Simulation summary

monoclinic hafnium oxide [P21/c], niobium-hydrogen pair (Nb_{Hf}–H_{i}), N↑ − N↓ equivalent to 0 μB at q = 0 and 1 μB at q = -1; DFT-r2SCAN (remark: from an extrapolated curve; such barriers missed their lab check, and real ones can be far lower); classical electron-capture energy barrier from the crossing of the configuration-coordinate curves, initial charge 0: 0.01 eV